At the DFT (r2SCAN) level, ordered ScIn0.5Al0.5 [Cmmm] shows a ⟨q_Bader⟩(Sc) of 1.25 e, a ⟨q_Bader⟩(In) of -1.38 e and a ⟨q_Bader⟩(Al) of -1.13 e.
At the DFT (r2SCAN) level, ordered Na0.5Li0.5CdCl3 [R3] shows a ⟨V_Bader⟩(Na) of 9.0 Å3, a ⟨V_Bader⟩(Li) of 3.8 Å3, a ⟨V_Bader⟩(Cd) of 16.2 Å3 and a ⟨V_Bader⟩(Cl) of 30.8 Å3.